| Crystal | Space group | System | Method | Remark | Result |
|---|---|---|---|---|---|
| gallium arsenide | F-43m | under [110] uniaxial tensile stress | DFT (r2SCAN) | - | ε<sub>trans</sub> along [001] at ε<sub>axial</sub> = +1% -0.4 %; ε<sub>trans</sub> along [001] at ε<sub>axial</sub> = +2.5% -1.1 %; ε<sub>trans</sub> along [001] at ε<sub>axial</sub> = +5% -2.2 %; ε<sub>trans</sub> along [001] at ε<sub>axial</sub> = +7.5% -3.3 %; ε<sub>trans</sub> along [001] at ε<sub>axial</sub> = +10% -4.5 %; ε<sub>trans</sub> along [001] at ε<sub>axial</sub> = +12.5% -5.7 % |
| CoSi2 | Fm-3m | fluorite-type structure, under a constant hydrostatic pressure of 4 GPa, in tension along [111], other stresses relaxed, stress and strain counted from the hydrostatic state | DFT (r2SCAN) | the structure may change to another form before the highest stress | ε<sub>trans</sub> (⊥ load, ⊥ [1-10]) at ε<sub>axial</sub> = +9.4% -2.9 %; ε<sub>trans</sub> (⊥ load, ⊥ [1-10]) at ε<sub>axial</sub> = +10% -3.1 %; ε<sub>trans</sub> (⊥ load, ⊥ [1-10]) at ε<sub>axial</sub> = +12.5% -3.7 %; ε<sub>trans</sub> (⊥ load, ⊥ [1-10]) at ε<sub>axial</sub> = +15% -4.1 %; ε<sub>trans</sub> (⊥ load, ⊥ [1-10]) at ε<sub>axial</sub> = +17.5% -4.5 %; ε<sub>trans</sub> (⊥ load, ⊥ [1-10]) at ε<sub>axial</sub> = +20% -4.9 % |
| nickel monoaluminide | Pm-3m | under [100] uniaxial tensile stress | DFT (r2SCAN) | - | ε<sub>trans</sub> along [010] at ε<sub>axial</sub> = +30% -9.6 %; ε<sub>trans</sub> along [010] at ε<sub>axial</sub> = +32.5% -9.9 %; ε<sub>trans</sub> along [010] at ε<sub>axial</sub> = +35% -10.2 %; ε<sub>trans</sub> along [010] at ε<sub>axial</sub> = +37.5% -10.4 % |
| gallium(III) oxide | C2/m | β-Ga2O3 structure, b < c < a, β = 104°, uniaxial tensile stress along [010] | DFT (r2SCAN) | - | ε<sub>trans</sub> along [100] at ε<sub>axial</sub> = +1% -0.5 %; ε<sub>trans</sub> along [100] at ε<sub>axial</sub> = +2.5% -1.3 %; ε<sub>trans</sub> along [100] at ε<sub>axial</sub> = +5% -2.6 %; ε<sub>trans</sub> along [100] at ε<sub>axial</sub> = +7.5% -3.9 % |
| aluminum nitride | P6<sub>3</sub>mc | ordered alloy with Sc substituting for 1 of 8 Al atoms, WZ structure, P3m1 Al<sub>7</sub>ScN<sub>8</sub> cell, charge state q = 0, tension ∥ [0001], other σ<sub>ij</sub> = 0 | DFT (r2SCAN) | - | ε<sub>trans</sub> (⊥ load, ⊥ [2-1-10]) at ε<sub>axial</sub> = +15% -2.0 %; ε<sub>trans</sub> (⊥ load, ⊥ [2-1-10]) at ε<sub>axial</sub> = +15.6% -2.0 %; ε<sub>trans</sub> (⊥ load, ⊥ [2-1-10]) at ε<sub>axial</sub> = +16% -2.0 % |
| tungsten | Im-3m | under [221] uniaxial tensile stress | DFT (r2SCAN) | - | ε<sub>trans</sub> (⊥ load, ⊥ [1-10]) at ε<sub>axial</sub> = +1% -0.3 %; ε<sub>trans</sub> (⊥ load, ⊥ [1-10]) at ε<sub>axial</sub> = +2.5% -0.6 %; ε<sub>trans</sub> (⊥ load, ⊥ [1-10]) at ε<sub>axial</sub> = +5% -1.3 %; ε<sub>trans</sub> (⊥ load, ⊥ [1-10]) at ε<sub>axial</sub> = +7.5% -2.0 %; ε<sub>trans</sub> (⊥ load, ⊥ [1-10]) at ε<sub>axial</sub> = +10% -2.9 %; ε<sub>trans</sub> (⊥ load, ⊥ [1-10]) at ε<sub>axial</sub> = +12.5% -3.7 % |
| titanium | P6<sub>3</sub>/mmc | under [0001] uniaxial tensile stress | DFT (r2SCAN) | in r2SCAN the structure is unstable, or nearly so, even before it's strained | ε<sub>trans</sub> along [2-1-10] at ε<sub>axial</sub> = +45% -8.0 %; ε<sub>trans</sub> along [2-1-10] at ε<sub>axial</sub> = +47.5% -8.2 %; ε<sub>trans</sub> along [2-1-10] at ε<sub>axial</sub> = +50% -8.2 % |
| gallium phosphide | F-43m | under [111] uniaxial tensile stress | DFT (r2SCAN) | - | ε<sub>trans</sub> (⊥ load, ⊥ [1-10]) at ε<sub>axial</sub> = +1% -0.2 %; ε<sub>trans</sub> (⊥ load, ⊥ [1-10]) at ε<sub>axial</sub> = +2.5% -0.4 %; ε<sub>trans</sub> (⊥ load, ⊥ [1-10]) at ε<sub>axial</sub> = +5% -0.7 %; ε<sub>trans</sub> (⊥ load, ⊥ [1-10]) at ε<sub>axial</sub> = +7.5% -1.0 %; ε<sub>trans</sub> (⊥ load, ⊥ [1-10]) at ε<sub>axial</sub> = +10% -1.2 %; ε<sub>trans</sub> (⊥ load, ⊥ [1-10]) at ε<sub>axial</sub> = +12.5% -1.3 % |
| silicon | Fd-3m | stretched along [111] with all other stress components relaxed to a constant 2 GPa hydrostatic tension, stress and strain in excess of their hydrostatic values | DFT (r2SCAN) | - | ε<sub>trans</sub> along [1-10] at ε<sub>axial</sub> = +1% -0.1 %; ε<sub>trans</sub> along [1-10] at ε<sub>axial</sub> = +2.5% -0.4 %; ε<sub>trans</sub> along [1-10] at ε<sub>axial</sub> = +5% -0.6 %; ε<sub>trans</sub> along [1-10] at ε<sub>axial</sub> = +7.5% -0.9 %; ε<sub>trans</sub> along [1-10] at ε<sub>axial</sub> = +10% -1.0 %; ε<sub>trans</sub> along [1-10] at ε<sub>axial</sub> = +12.5% -1.1 % |
| ruthenium aluminide | Pm-3m | compression ∥ [111], all other σ<sub>ij</sub> = 0 | DFT (r2SCAN) | past the first instability in r2SCAN | lateral strain ε<sub>lat</sub> parallel to [1-10] at 24% axial shortening 7.5 %; lateral strain ε<sub>lat</sub> parallel to [1-10] at 26% axial shortening 8.3 %; lateral strain ε<sub>lat</sub> parallel to [1-10] at 28% axial shortening 9.1 %; lateral strain ε<sub>lat</sub> parallel to [1-10] at 30% axial shortening 9.9 % |
| silica | P3<sub>1</sub>21 | trigonal α-quartz lattice, stretched along [10-10], other strains unconstrained | DFT (r2SCAN) | - | ε<sub>trans</sub> along [-12-10] at ε<sub>axial</sub> = +42.5% -2.8 %; ε<sub>trans</sub> along [-12-10] at ε<sub>axial</sub> = +43.8% -2.6 % |
| TiSi2 | Fddd | C54 structure, axes b < a < c, in compression along [010], other stresses relaxed | DFT (r2SCAN) | - | lateral strain normal to both the load axis and [100] at 12% axial compression 2.9 % |